Within B3LYP, ScBiO2Se in Cmcm (remark: doubtful: it includes the strain energy of another functional's geometry) is found to have an energy of mixing from Bi2O2Se and Sc2O2Se in the I4/mmm structure of 36.27 meV/atom.